Calculated properties

amorphous SiOCN with 11% H (modelled as Si40O40N18C10H14), reaction Si-C + HBr → Si-Br + H-C of one molecule with one Si-C bond, at one 1.86 Å bond picked as typical, with the attacked Si bonded to 2 O, 1 N and 1 C, and the leaving C to 2 H and 2 Si at angles of 109°, 110° and 112° to the bond, in the product by r2SCAN+rVV10 (remark: the glass is a bond-switching model) -> net charge on the attacked Si by Bader partitioning 3.11 e, q$_{Bader}$(leaving C) -0.74 e, Bader charge on the Br atom of the molecule -0.68 e, Bader charge of the transferred hydrogen 0.04 e
reactant complex of the gas-phase ligand exchange Al(CH3CH(CH3)O)(CH3)2 + In(CH3)3 → Al(CH3)3 + In(CH3CH(CH3)O)(CH3)2, in the singlet electronic state by PW6B95-D3(BJ)//ωB97X-D3(BJ) (remark: not checked against measurements) -> H − H(separated reactants) at 298 K -52.5 kJ/mol